{"formula": "CHFBr → CHF + Br (gas phase)", "xc": "r2SCAN-D4//ωB97X-D3(BJ)", "remark": "not checked against measurements", "bond dissociation energy at 0 K [eV]": 3.11}
{"formula": "gas-phase dissociation SnMe3(CH2tBu) → SnMe2(CH2tBu) + CH3", "xc": "B2GP-PLYP-D3(BJ)//ωB97X-D3(BJ)", "remark": "not checked against measurements", "bond dissociation energy at 0 K [eV]": 2.89}
{"formula": "gas-phase dissociation Ti(NHMe)(OMe)3 → Ti(OMe)3 + NHMe", "xc": "r2SCAN-D4//ωB97X-D3(BJ)", "remark": "not checked against measurements", "bond dissociation energy at 0 K [eV]": 3.21}
{"formula": "gas-phase dissociation Mg(OH)(OEt) → Mg(OH) + OEt", "xc": "ωB97M-V//ωB97X-D3(BJ)", "remark": "not checked against measurements; a structure keeps a stray imaginary mode", "bond dissociation energy at 0 K [eV]": 4.04}
{"formula": "gas-phase dissociation AlMe2(NiPr2) → AlMe(NiPr2) + CH3", "xc": "r2SCAN-D4//ωB97X-D3(BJ)", "remark": "not checked against measurements", "bond dissociation energy at 0 K [eV]": 3.25}
{"formula": "the gas-phase dissociation Al(NH2)3 → Al(NH2)2 + NH2", "xc": "B2GP-PLYP-D3(BJ)//ωB97X-D3(BJ)", "remark": "not checked against measurements", "bond dissociation energy at 0 K [eV]": 4.55}
{"formula": "gas-phase dissociation Al(acac)2 → Al(acac) + acac", "case": "acac: acetylacetonato", "xc": "r2SCAN-D4//ωB97X-D3(BJ)", "remark": "not checked against measurements", "bond dissociation energy at 0 K [eV]": 5.13}
{"formula": "the gas-phase dissociation W(CO)3(N2) → W(CO)2(N2) + CO", "xc": "ωB97M-V//ωB97X-D3(BJ)", "remark": "not checked against measurements", "bond dissociation energy at 0 K [eV]": 2.37}